Simulation summary

Q: What does PET-MAD-S 1.6 (machine-learned potential) give for Sr4Al3InSn4 (P3m1)?
A: The v_t (polycrystal) is 2.325 km/s and the θ_D from the mean sound velocity is 247.8 K.

Task: estimate the PBEsol result for a (100)-oriented surface of PdPtGeSi (Pmn2_1, #31) (5.4 Å thick film).
Answer: average DOS within approximately ±0.2 eV of the Fermi level 0.451 states/eV per atom

Q: What does PBE give for the (001) surface of rock-salt BaO (Fm-3m) (16.8 Å film)?
A: The CBM depth below vacuum is 1.0 eV.
In the lab, BaO (Fm-3m) shows an electron affinity of 0.6 eV (approximate, oxide cathode, photoemission and absorption thresholds).

Task: estimate the r2SCAN result for a (001)-oriented surface of B11 TiCu (11.7 Å thick film).
Answer: surface energy per unit area 2.7 J/m²